DFT results

a free-standing (001) film of 6 cation layers cut from monoclinic (P21/c) Hf0.5Zr0.5O2, Hf and Zr in alternate planes, 2×1 cell, bare, doped with 1 Ba for Hf and 1 O vacancy per 53 Å² cell, dopants in the middle layers
functional: r2SCAN+rVV10
remark: not checked against measurements
effective coordination number averaged over Ba sites: 6.9
average Ba bond length: 2.577 Å
average Bader charge on the barium atoms: 1.55 e
shortest Ba–V_O distance: 2.40 Å
mean change of the bond vectors well away from the dopants: 0.14 Å

monoclinic (P21/c) Hf0.5Zr0.5O2 with Tm on 6.25% of the cation sites and compensating vacancies on 1.56% of the O sites, stress-free, one quasi-random Hf15Zr15Tm2O63 cell
functional: r2SCAN+rVV10
effective coordination number around O: 3.4
average bond length of O: 2.136 Å

amorphous InGaZnO₄ slab bearing 6.9 OH per square nanometer of surface, band of the rock of CH3 bonded to Si (the 2nd highest in wavenumber of 3 such; one mode per cell) at the reacting site before the step O-H* + O-SiMe2(NMe2)* → (O)2SiMe2* + HNMe2 (earlier: SiMe2(NMe2)2 binds at O-H and loses NMe2 as HNMe2), supercell cross-section 1.2 nm²
functional: r2SCAN+rVV10
remark: such values missed their lab check in r2SCAN+rVV10; one small patch, and a learned potential made the glass
wave number (harmonic): 745 cm⁻¹
harmonic wavenumber after deuteration (H → D): 577 cm⁻¹

reaction ZrCp2Cl2* → ZrCpCl2* + (Cp)* on Al-terminated D023-ZrAl3(110)
functional: rev-vdW-DF2
remark: this method puts whole depositions too far uphill
energy change of the surface reaction, each species adsorbed on its own: -0.59 eV

monoclinic Ga₂O₃, pair made of a substitutional carbon impurity at the oxygen site and a substitutional zinc impurity at the gallium site, charge state +3, O site with 3 Ga neighbours at 1.84–1.94 Å and Ga site with 4 O neighbours at 1.84–1.87 Å
functional: r2SCAN
remark: such values missed their lab check, which had only other elements
Ga 2p initial-state CLS (binding-energy scale, perfect-crystal reference) of one atom at a distance of 2.0 Å from the defect centre: 0.91 eV
Ga 2p initial-state CLS (binding-energy scale, perfect-crystal reference) of one atom at a distance of 3.2 Å from the defect centre: 1.13 eV
Ga 2p initial-state CLS (binding-energy scale, perfect-crystal reference) of one atom at a distance of 3.3 Å from the defect centre: 1.31 eV
Ga 2p initial-state CLS (binding-energy scale, perfect-crystal reference) of one atom at a distance of 3.8 Å from the defect centre: 1.59 eV
Ga 2p initial-state CLS (binding-energy scale, perfect-crystal reference) of one atom at a distance of 4.1 Å from the defect centre: 1.33 eV
Ga 2p initial-state CLS (binding-energy scale, perfect-crystal reference) of one atom at a distance of 4.4 Å from the defect centre: 1.30 eV

TaN (P6̄m2, #187), palladium diffusing by the vacancy mechanism, replacing nitrogen, with a nitrogen-site vacancy as its partner
functional: PBEsol on r2SCAN geometries
remark: not checked against measurements; activation energies built on it missed their lab check
barrier to migration parallel to the (001) plane: 3.59 eV
upper bound on the 3D migration barrier: 4.64 eV
maximum saddle-point energy of the dopant-moving jumps, with the lowest dopant–vacancy pair as zero: 1.07 eV

wurtzite Al₀.₇₅Sc₀.₂₅N with Hf on 2.08% of the cation sites and C on 2.08% of the anion sites, 0 GPa, one Al₃₅Sc₁₂HfCN₄₇ quasirandom supercell, lowest of the unconstrained ferroelectric switching paths found, 48 formula units
functional: LDA
remark: not checked against measurements
transition-state energy for polarization switching, relative to the initial polar state: 66.5 meV per formula unit

NH₃-assisted hydrolysis of the Ge-H bond in Ge(GeH₃)₃-H, a Ge cluster model, in water, explicit solvation by 3 extra waters, 1 molar etchant, direct channel, not via an adduct
functional: ωB97M-V/C-PCM//B3LYP-D4
remark: this method missed its lab check; the change with temperature is unreliable; ωB97M-V's barriers for Ge and SiGe are far above those from measured etch rates
log10 of the pseudo-first-order Eyring rate constant per bond in s⁻¹ at 80 °C and 1 mol/L etchant: -12.2

bare hexagonal La2O3(0001), etch step SOCl2(g) → Cl (on 2 La) + SOCl (on 1 La and 1 O), with the surface's La-O formed (SOCl2 breaking its S-Cl bond), 1.20 nm² cell
functional: RPBE//r2SCAN+rVV10
remark: not checked against measurements; a barrierless path may exist; the path starts from an adduct; the saddle covers only a later part of the step; the saddle covers only part of the step
reverse barrier height: 1.31 eV

Ti at the Σ3 (111)[1-10] symmetric tilt grain boundary (coherent twin) in fcc Al, 1.21 solute atoms per nm²
functional: PBEsol
remark: the same calculation in r2SCAN missed its lab check; the solute's site lies off the boundary plane
energy change on moving the solute from its most stable bulk Al site to the most stable segregation site (negative if bound): -0.03 eV

amorphous Ga-Zn mixed oxide with a molar Ga-to-Zn ratio of 1:5, Zn atom (bonded to 4 O; to 5 O without the defect; 2.38 Å from the defect) at an O vacancy holding one H (charge -1; as H on metal; the missing O was bonded to 5 Zn; nearest metals Zn at 2.0 Å, Zn at 2.0 Å, Zn at 2.2 Å, Zn at 2.4 Å and Zn at 2.5 Å)
functional: LAK on r2SCAN geometries
remark: such values missed their lab check; a learned potential made the glass; it may ionize in a larger cell; metals trap two of the electrons, and in HSE06 such forms are almost never as stable as charge +1
⁶⁷Zn NQCC (C_Q): -20.3 MHz

β-ZrF₄(100) plus one ZrF₄ formula unit, reaction Zr* + 4 F* + 4 HCOOH(g) → Zr(HCOO)4(g) + 4 HF(g) at the added Zr atom (originally bonded to 6 F), 1.54 nm^2 surface supercell
functional: ωB97M-V//r2SCAN+rVV10
remark: r2SCAN+rVV10 missed its lab check on which materials etch
overall energy of reaction per atom etched: 2.73 eV

polar orthorhombic (Pca21) ZrO₂ with Ca on 6.25% of the cation sites and compensating vacancies on 3.12% of the O sites, film constrained in plane to the (111) net of the polar phase, biaxially strained by 0%, own lowest-energy orientation, alloy modeled by one Zr₃₀Ca₂O₆₂ SQS
functional: PBEsol
remark: not checked against measurements; the polar phase is strongly distorted; the best-oriented polar phase is strongly distorted
total energy relative to the ferroelectric orthorhombic (Pca2_1) film: 0.0 meV per formula unit

C-substituted AlP (F-43m, Al-site dopant fraction 6.25%, dopant concentration 1.5×10²¹ cm⁻³), periodic neutral impurities, r2SCAN lattice of the undoped host, spin-orbit coupling neglected
functional: LAK on r2SCAN geometries
remark: not checked against measurements
computed undoped host band gap: 2.399 eV

a single Bi adatom on Au(100)
functional: PBEsol
remark: the same calculation in r2SCAN+rVV10 missed its lab check on metal adatoms
energy of adsorption from the free atom (negative for stable adsorption): -3.848 eV

amorphous In-Ga-Zn-O (In:Ga:Zn = 2:1:3), O atom (neighbours Zn at 1.93 Å (which has 4 O), Zn at 1.95 Å (4 O), Zn at 2.00 Å (4 O), In at 2.22 Å (5 O)), undefected host, quenched structure no. 5, broadening width 1 eV, energies corrected to reproduce the experimental peak in ZnO
functional: r2SCAN with a full core hole
remark: not checked against measurements; a learned potential made the glass
O K-edge XAS peak cross-section (1st of 3 peaks): 0.90 Mb
O K-edge XAS peak cross-section (peak 2 of 3): 0.90 Mb
O K-edge XANES peak cross-section (peak 3 of 3): 0.66 Mb

TiSi2 (Cmcm), V migration by the vacancy mechanism, on Ti's site, paired with a vacancy of Ti, axes a < c < b
functional: PBEsol on r2SCAN geometries
remark: not checked against measurements
solute–vacancy binding enthalpy at 0 K (positive when the pair is bound): 0.13 eV

AlN, pair made of a substitutional boron impurity at the aluminum site and a vacant nitrogen site, charge 0, spin 1/2, about Cs symmetry, nucleus: Al with 4 N at 1.88 to 1.91 Å, 2.87 Å from the atom with the most spin, mean of 2 alike, the lower in isotropic coupling's size of 2 such
functional: r2SCAN on HSE06 geometries
²⁷Al quadrupolar coupling constant: 2.33 MHz
spin density integrated over the atom's Voronoi cell: 0.014 electrons

dissociation of adsorbed Al(CH₃)₃ into adsorbed Al(CH₃)₂ and CH₃ on the Al/Sc-terminated Al₃Sc(111) surface already bearing 8.6 CH₃ per nm², cell cross-section 1.16 nm^2
functional: r2SCAN+rVV10//rev-vdW-DF2
remark: the same calculation in rev-vdW-DF2 missed its lab check on clean surfaces' barriers; the barrier may be too high, as the path starts above the reactants' lowest state
activation barrier relative to the adsorbed reactant: 1.96 eV
reverse reaction barrier with respect to separately adsorbed products: 0.92 eV
apparent activation energy relative to the gas-phase reactant: 1.32 eV

amorphous In-Zn mixed oxide with a molar In-to-Zn ratio of 1:3, Zn atom (bonded to 4 O; 2.80 Å from the defect) at an O vacancy holding one H (charge -1; as H on metal; the missing O was bonded to 1 In and 3 Zn; nearest metals Zn at 1.3 Å, In at 2.0 Å, Zn at 2.1 Å, Zn at 2.3 Å and Zn at 3.1 Å)
functional: LAK on r2SCAN geometries
remark: such values missed their lab check; a learned potential made the glass; it may ionize in a larger cell; metals trap two of the electrons, and in HSE06 such forms are almost never as stable as charge +1
⁶⁷Zn NQCC (C_Q): 31.3 MHz

TaC (Fm3̄m, #225), osmium diffusing by the vacancy mechanism, replacing carbon, with a carbon-site vacancy as its partner
functional: r2SCAN
remark: not checked against measurements
solute–vacancy binding enthalpy at 0 K (positive when the pair is bound): 0.10 eV

interstitial H near the a-Al₂O₃/a-Si₃N₄ interface, host a-Si₃N₄, depth from interface 2: 2.3 Å, bonded neighbors: 1 N at q = +1, 1 Al and 1 Si at q = -1
functional: HSE06
remark: one site in one model; shallow levels aren't counted; its depth differs with its charge
q(EF = E_VBM), a-Si₃N₄: 1 e
stable defect charge for the Fermi level at the bottom of the conduction band of amorphous Si₃N₄: -1 e

the gas-phase ligand exchange Al(CH3)2Cl + Al(N(CH3)2)3 → Al(N(CH3)2)(CH3)2 + Al(N(CH3)2)2Cl
functional: ωB97X-D3(BJ)
Al-N distance (new bond, first product): 1.78 Å
Al–N Mayer bond order in the first product (new bond): 1.14
Hirshfeld stockholder charge on the first product's aluminum atom: 0.57 e
Al-Cl bond length in the second product (bond formed by the reaction): 2.10 Å
Mayer bond order of the new Al-Cl bond in the second product: 1.13
q_Hirshfeld(Al) in product 2: 0.57 e

Au on Si's site near the interface of pseudomorphic Si0.75Ge0.25 on Si(001), 2.1 Å inside the Si₀.₇₅Ge₀.₂₅ layer from interface no. 1, 4-fold Si coordination
functional: r2SCAN
remark: one site in one model; shallow levels aren't counted
stable charge state at the VBM of Si₀.₇₅Ge₀.₂₅: 0.00 e
favored charge state under n-type-limit conditions, EF = EC of Si₀.₇₅Ge₀.₂₅: -1 e

ZrSiO₄ (I4₁/amd, #141), vacant oxygen site, spin magnetic moments of 1 and 0 μB in charge states -1 and -2, respectively, metastable in charge state -1
functional: HISS
remark: the spin is unsure; a lower electronic state was found; such values missed their lab check
vertical optical transition energy for electron ionization at q = -2: 1.75 eV
vertical emission energy for radiative hole capture at charge state -2: 5.67 eV

amorphous HfO₂ bearing 6.7 OH groups per square nanometer, surface O atom (bonded to 2 H and Hf; donating an H bond to Cl, donating an H bond to O; 1.2 Å below the adsorbate-free surface's top heavy atom) beside intact adsorbed GaCl3, coverage 0.84 × 10¹⁴ cm⁻²
functional: r2SCAN on r2SCAN+rVV10 geometries
remark: one small patch, and a learned potential made the glass; a bond of the surface opens
Bader charge on O in the ground state: -1.36 e
Q_Bader of O (final state, incl. core-hole charge): -0.84 e

fluorinated (111)-oriented slab of bixbyite In₂O₃ with 3.4 × 10¹⁴ fluorine atoms per cm², reaction In(dmae)* + 2 F* → In vacancy + InF2(dmae)(g) (dmae = 2-dimethylaminoethoxide) at a top In atom (originally bonded to 3 O and 3 F), 1.78 nm^2 surface supercell
functional: r2SCAN+rVV10
remark: not checked against measurements
ΔE_des of the etch product: 6.46 eV

clean NiO(100) surface, etch step CF3I(g) → CF3 (near the surface, with no covalent bond to it) + I (on 2 Ni) (CF3I breaking its C-I bond), 1.38 nm^2 surface supercell
functional: r2SCAN+rVV10
remark: not checked against measurements; no Hubbard U
adsorption energy before reaction (negative if bound): -0.67 eV

amorphous In-Zn mixed oxide with a molar In-to-Zn ratio of 1:5, O atom (bonded to 4 Zn at 1.95 to 2.11 Å), non-defective cell, melt-quench realization 5
functional: HSE06 on r2SCAN geometries
remark: such values missed their lab check; a learned potential made the glass
NQCC C_Q for ¹⁷O: 3.46 MHz

near-interface N vacancy complexed with 2 F atoms for Si₃N₄ on the polar faces of GaN, d = 1.4 Å into GaN, interface 1: Ga-polar GaN(0001)/Si₃N₄
functional: TASK
remark: one site in one model; a metastable level in HSE06; the defect moves or rebonds away from this site; the same calculation in HSE06 missed its lab check
(0/-1) charge transition level above the VBM of GaN: 2.42 eV

amorphous In-Ga-Zn-O (In:Ga:Zn = 1:1:2), Zn atom (bonded to 4 O; 2.41 Å from the defect) at an O vacancy with one H 2.4 Å away (charge -1; as H on metal; the missing O was bonded to 1 In, 1 Ga and 2 Zn; the metals nearest to the vacant site are Zn at 1.5 Å, Zn at 1.6 Å, In at 2.0 Å, Ga at 3.0 Å and Ga at 3.6 Å)
functional: LAK on r2SCAN geometries
remark: such values missed their lab check; a learned potential made the glass; it may ionize in a larger cell; metals trap two of the electrons, and in HSE06 such forms are almost never as stable as charge +1; includes a lasting rearrangement of the glass
⁶⁷Zn NQCC (C_Q): -20.4 MHz

OH-terminated α-cristobalite SiO₂(101) with 4.9 OH nm⁻² as single silanols, reaction O-InMe(dmp)* + NH3 → O-In(NH2)(dmp)* + CH4 (co-reactant's ligand exchange; following O-H* + InMe2(dmp) → O-InMe(dmp)* + CH4; the grafted In is bonded to one O of the surface; dmp = 3-dimethylaminopropyl), slab area 1.63 nm² per cell
functional: r2SCAN+rVV10
remark: not checked against measurements
reactant adsorption energy (negative if bound): -0.73 eV
reaction energy from separated reactants to separated products at the most favorable site found: -0.66 eV